{"compound": "ZnO(10-10) (wurtzite, P6_3mc, bare surface)", "system": "reaction Zn(SCH3)2* + 2 H* (on O) → Zn vacancy holding 2 H + Zn(SCH3)2(g) at a top Zn atom (originally bonded to 3 O), 1.34 nm² cell", "method": "rev-vdW-DF2//r2SCAN+rVV10", "remark": "not checked against measurements; a state may be metastable", "desorption energy of the etching product [eV]": 3.14}
{"compound": "YF3(010) facet", "system": "reaction Y(CH3)2* + F* → Y vacancy + YF(CH3)2(g) at a top Y atom (originally bonded to 8 F), 1.66 nm² cell", "method": "rev-vdW-DF2//r2SCAN+rVV10", "remark": "not checked against measurements", "desorption energy of the etching product [eV]": 5.18}
{"compound": "SnF4(001)", "system": "reaction Sn(PMe3)2* + 4 F* → Sn vacancy + SnF4(PMe3)2(g) at a top Sn atom (originally bonded to 6 F), 1.65 nm² cell", "method": "HSE06-D3(BJ)//r2SCAN+rVV10", "remark": "not checked against measurements; a state may be metastable", "desorption energy of the etching product [eV]": 3.75}
{"compound": "β-ZrF4(100)", "system": "reaction Zr(acac)3* + F* → Zr vacancy + ZrF(acac)3(g) at a top Zr atom (originally bonded to 6 F), 1.54 nm² cell", "method": "HSE06-D3(BJ)//r2SCAN+rVV10", "remark": "not checked against measurements; a state may be metastable; crowded by its periodic images", "desorption energy of the etching product [eV]": 4.09}